C5H6(ad) → C5H5(ad) + H(ad) on Al₃Ti(110) (Al-terminated) by rev-vdW-DF2 (remark: this method missed its lab check) -> activation barrier from the adsorbed reactant 0.69 eV, energy of the transition state relative to the gas-phase reactant -0.14 eV
CH₂N(a) → HCN(a) + H(a) on the Al-terminated (110) face of Al₃Ta by harmonic transition-state theory on r2SCAN+rVV10//rev-vdW-DF2 (remark: the same calculation in rev-vdW-DF2 missed its lab check on barriers; a lower minimum than the products' lies just after the saddle) -> log10 of the backward rate constant in s⁻¹ (300 °C, per site at unit coverages) 7.9
Cl⁻ + CH₂ClCH₂⁺ (rearranged) ion-pair channel of gas-phase CH₂ClCH₂Cl under electron impact, parent molecule: 1,2-dichloroethane by B2GP-PLYP-D3(BJ)//ωB97X-D3(BJ) (remark: not checked against measurements) -> thermochemical threshold energy at 0 K 7.57 eV
a Si dangling bond (backed by three Si) near the interface of Al2O3 on Si(001), 0.9 Å into the Si from interface 1, the upper (001) face of Si against Al2O3, total charge +1, reaction: Si-H + H on an anion → bare Si + H2 by HSE06 hybrid DFT (remark: one path at one site in one model; this method missed its lab check) -> energy of the initial state relative to the neutral dangling bond alone, H2 in the gas and a hole at the valence edge of Si -1.75 eV
SiHI₃(a) → SiHI₂(a) + I(a) on the Si-terminated (111) face of TiSi₂, Strukturbericht C54 by optB88-vdW//rev-vdW-DF2 (remark: the same calculation in rev-vdW-DF2 missed its lab check) -> activation barrier from the adsorbed reactant 0.27 eV, energy of the transition state relative to the gas-phase reactant -0.48 eV
(2×2)-O_fcc/Ir(111) at θ_O = 0.25, surface O atom (bonded to 3 Ir; level with the surface's top heavy atom; one of 4 alike) by RPBE ΔSCF on r2SCAN+rVV10 geometries -> core-level O 1s binding energy (from the Fermi level, calibrated to one measured line) 530.38 eV
atomic Cl adsorbed on bare Mo(110), coverage 0.89 per nm² by RPA@PBEsol//r2SCAN+rVV10 (remark: not checked against measurements) -> adsorption energy (negative if bound) -3.99 eV
gas-phase reaction WO2I2 → WOI2 + O by rev-vdW-DF2//PBE0-D3(BJ) (remark: not checked against measurements) -> reaction enthalpy at 298 K 737.9 kJ/mol
the gas-phase dissociation HfCl(OMe)2⁺ → Hf(OMe)2 + Cl⁺ by ωB97M-V//ωB97X-D3(BJ) (remark: not checked against measurements) -> dissociation energy at 0 K 11.50 eV
uncharged aqueous species [Cu(CO₃)(H₂O)₄], octahedral, doublet, ligand bound by 2 O; ligand, in any protonation state: carbonate by ωB97M-V/SMD//B3LYP-D4 with 12 explicit outer waters -> total intrinsic atomic orbital charge on the outer waters 0.05 e
corundum-type gallia, boron-for-oxygen substitution by r2SCAN with HSE06 band edges (remark: a lower state may be missing; the host's gap may be too narrow) -> transition level above valence band (+1/-1) 4.30 eV, transition level below conduction band (+1/-1) 0.34 eV
AlN(101̄0) slab with a single H adsorbed on every top-layer N and a single NH₂ on every top-layer Al, band of the wag of CH2 bonded to C and N (2 modes per cell) at the reacting site after the step N-H* + Hf(NEtMe)4 → N-Hf(NEtMe)3* + HNEtMe, in-plane cell area of 0.9 nm² by DFT (PBEsol) (remark: not checked against measurements; the product may have lower forms; rough, from few k-points) -> infrared intensity (per cell, summed over both in-plane directions) 32 km/mol
nitrogen incorporated in place of oxygen in an amorphous In-Zn-O network (In-to-Zn ratio of 1 to 3), O site, d(O–Zn) = 1.93, 2.02, 2.03 Å and d(O–In) = 2.11 Å in the defect-free cell by HSE06 (relaxed in HSE06) (remark: a learned potential made the glass; not checked against measurements, and a related check on crystals missed; the RPA puts such levels lower in energy; one site in one model) -> transition level below conduction band (+1/-1) 0.69 eV
unsupported (011) nanosheet comprising 8 cationic layers of orthorhombic Pca21-HfO₂, polar axis [001], H₂O-covered surfaces (4 H₂O/37 Å² each) by r2SCAN+rVV10 (remark: not checked against measurements) -> energy of the crystal that it was cut from relative to the bulk monoclinic (P21/c) phase 44.8 meV per cation
Heusler ScPd₂Ga, crystal structure from r2SCAN by DFT (PBEsol) (remark: the lattice has imaginary phonons at 295 K in one or more functionals) -> ballistic conductance per area (across the (001) plane) 0.712 ×10¹⁵ S/m², ballistic conductance per area (across the (110) plane) 0.789 ×10¹⁵ S/m², ballistic conductance per area (across the (111) plane) 0.843 ×10¹⁵ S/m²
solid Os(C6H8)(C6H6) (C6H8 has SMILES C1=CCCC=C1), molecular crystal, space group P212121, 4 formula units per primitive cell, hypothetical packing copied from the Ru analogue by rev-vdW-DF2 -> mean Os-C bond length 2.212 Å, shortest intermolecular H-H contact 2.09 Å, shortest intermolecular C-H contact 2.73 Å, shortest intermolecular C-C contact 3.53 Å, shortest intermolecular Os-C contact 4.25 Å
CH3C(O)CHCCH2 adsorbed on Si-terminated PtSi(011) (axes b < a < c) by detailed balance with unit sticking on RPBE//rev-vdW-DF2 (remark: the same calculation in rev-vdW-DF2 missed its lab check on binding energies) -> log10 of the desorption rate constant in s⁻¹ (200 °C) -3.2, log10 of the desorption rate constant in s⁻¹ (300 °C) 0.8, log10 of the desorption rate constant in s⁻¹ (400 °C) 3.6
reaction SbBr₂(g) + e⁻ → SbBr⁺(g) + Br⁻(g) + e⁻ by r2SCAN-D4//ωB97X-D3(BJ) (remark: not checked against measurements) -> thermochemical threshold energy at 0 K 7.73 eV
Si(100)-2×1 saturated with one OH and one H per dimer (OH groups aligned on one side of the row), band of the Si-O stretch of O bonded to Hf and Si (mixed with the Hf-O stretch of O bonded to Hf and Si; one mode per cell) at the reacting site after the step O-H* + Hf(NEtMe)4 → O-Hf(NEtMe)3* + HNEtMe, in-plane cell area of 1.2 nm² by r2SCAN+rVV10 (remark: the product may have lower forms) -> mean length of the stretching bonds 1.638 Å, Cartesian force constant between the bond's two atoms (along the bond) 24.5 eV/Å², share of the named motion in the band 55 %
amorphous SiO2 with 4.1 Si-CH3 per nm², N atom (in a molecule with no bond to the surface; bonded to C and N) of intact adsorbed 1,2,4-triazole, coverage 0.69 per nm² by PBEsol ΔSCF on r2SCAN+rVV10 geometries (remark: its lab check passed, but had no case like this; one small patch, and a learned potential made the glass) -> core-level N 1s binding energy (from the vacuum level of the adsorbate-free surface, calibrated to one measured line) 404.12 eV
an adatom of F on free-standing monolayer 1T-PtSe2 by r2SCAN+rVV10 (remark: such values missed their lab check) -> transition level above valence band (+1/0) 0.32 eV, transition level below conduction band (+1/0) 1.26 eV, transition level relative to the vacuum level (+1/0) -5.63 eV, transition level above valence band (0/-1) 1.00 eV, transition level below conduction band (0/-1) 0.58 eV, transition level relative to the vacuum level (0/-1) -4.95 eV
an O vacancy with added H near the interface of amorphous Al2O3 on amorphous InGa3Zn2O8, 1.1 Å into the amorphous InGa3Zn2O8 from interface 1 by HISS (remark: one site in one model; a metastable level in HSE06; the glass itself may hold the carrier; the passivant doesn't stay bonded at the defect; includes a wider rearrangement of the stack; the same calculation in HSE06 missed its lab check) -> transition level above valence band of amorphous InGa3Zn2O8 (+2/+1) 3.04 eV
a-InGaZnO (In:Ga:Zn = 10:1:1), In atom (bonded to 5 O; 3.71 Å from the defect) at interstitial H (charge -1; as H on metal; nearest metals In at 1.8 Å, In at 2.1 Å, Ga at 2.9 Å, In at 3.6 Å and In at 3.7 Å) by r2SCAN meta-GGA (remark: such values missed their lab check, which had only other elements; a learned potential made the glass; usually not the lowest form at this charge) -> quadrupole coupling C_Q of ¹¹⁵In -283 MHz, field-gradient asymmetry η 0.23
the gas-phase reaction SiBr4 + HF → SiFBr3 + HBr by PBE0-D3(BJ) -> magnitude of the transition state's imaginary frequency 197 cm-1, F-H distance in the transition state (breaking bond) 1.028 Å, Si-Br distance in the transition state (breaking bond) 2.528 Å, Br-H distance in the transition state (forming bond) 1.844 Å, Si-F distance in the transition state (forming bond) 1.924 Å
amorphous GeS2, one Ar atom, at one cell's lowest site, centred 3.58 Å from the nearest atom of the undisturbed glass, closest contact Ar to S 3.61 Å by PBE0-D3(BJ) on r2SCAN+rVV10 geometries (remark: not checked against measurements; a learned potential made the glass) -> solution energy (from the free gas, negative if bound) -0.24 eV
I2(ads) on hex. MoSi₂(101̄1) (Si-term.) by r2SCAN+rVV10//rev-vdW-DF2 (remark: the same calculation in rev-vdW-DF2 missed its lab check; some starts fell apart, so it may be short-lived) -> adsorption energy (negative if bound) -0.96 eV, formation energy (against HI(g) and H2(g)) -0.86 eV
gas-phase reaction NH2Cl → NHCl + H by a collision-limit estimate on CCSD(T)//PBE0-D3(BJ) (remark: not checked against measurements) -> log10 of an upper bound on the high-pressure rate constant in s⁻¹ (200 °C) -25.6, log10 of an upper bound on the high-pressure rate constant in s⁻¹ (300 °C) -18.2, log10 of an upper bound on the high-pressure rate constant in s⁻¹ (400 °C) -13.0
O vacancy near the interface of SiO₂ on both polar faces of 4H-SiC, 0.4 Å into the amorphous SiO2 from interface 2, the C face, (000-1), of 4H-SiC against SiO2, total charge +1, reaction: among the atoms of Si-H-C, a step that breaks C-H and forms C-Si and O-H by r2SCAN meta-GGA (remark: one path at one site in one model; the products have a lower arrangement; not checked against measurements) -> reaction energy (final less initial state) 1.37 eV
reaction Ru(cod)* + O* → Ru(cyclo[CCH2CH2CHCHCH2CH2CH])* + OH* on Ru(0001), cod: 1,5-cyclooctadiene by harmonic transition-state theory on r2SCAN+rVV10//rev-vdW-DF2 (remark: the same calculation in rev-vdW-DF2 missed its lab check on barriers) -> log10 of the forward rate constant in s⁻¹ (200 °C, per site at unit coverages) 0.4, log10 of the forward rate constant in s⁻¹ (300 °C, per site at unit coverages) 2.6, log10 of the forward rate constant in s⁻¹ (400 °C, per site at unit coverages) 4.1, log10 of the backward rate constant in s⁻¹ (300 °C, per site at unit coverages) 4.5
O vacancy near the interface of SiO₂ on polar GaN surfaces, N-face (0001̄) GaN/a-SiO₂ interface 2, site 2.7 Å into the SiO₂, bonded to 2 Si by HSE06 hybrid DFT (remark: one site in one model; one charge is only metastable; not converged with the cell's size; this method missed its lab check) -> transition level above valence band of amorphous SiO2 (+2/0) 4.27 eV, transition level below conduction band of amorphous SiO2 (+2/0) 3.20 eV
wurtzite GaN with La on 4.17% of the cation sites, stress-free, one quasi-random Ga46La2N48 cell by r2SCAN+rVV10 -> effective coordination number of Ga 4.0, mean bond length of Ga 1.950 Å, effective coordination number of La 4.0, mean bond length of La 2.312 Å, effective coordination number of N 3.9, mean bond length of N 1.952 Å
the gas-phase reaction GeH3(NH2) → GeH2 + NH3 by transition-state theory on ωB97M(2)//PBE0-D3(BJ) (remark: not checked against measurements) -> log10 of the high-pressure rate constant in s⁻¹ (200 °C) -13.9, log10 of the high-pressure rate constant in s⁻¹ (300 °C) -9.1, log10 of the high-pressure rate constant in s⁻¹ (400 °C) -5.7